simple cubic Ge / PET-MAD-S 1.6 (machine-learned potential) / Hill-averaged shear modulus GH: 37.67 GPa / Young's modulus E in the Hill approximation: 96.12 GPa / elastic tensor component C11: 164.0 GPa / elastic tensor component C12: 25.19 GPa / elastic tensor component C44: 24.39 GPa [expt.: Ge (Fd-3m): Young's modulus = 133 GPa (single crystal, 298 K, whisker, along its axis); Ge (diamond, Fd-3m): shear modulus = 56.6 GPa (isotropic polycrystal average)]
KOTeV (space group Pmm2) / SevenNet-0 (machine-learned potential) (remark: doubtful: it relaxed to a cell whose proportions differ from the given one's by over 8%) / Hill-averaged shear modulus GH: 6.75 GPa / Young's modulus E in the Hill approximation: 18.76 GPa / VRH Poisson's ratio: 0.389 / aggregate compressional wave velocity VP: 3.269 km/s / speed of sound (shear waves, polycrystal): 1.394 km/s / θD^el: 154.7 K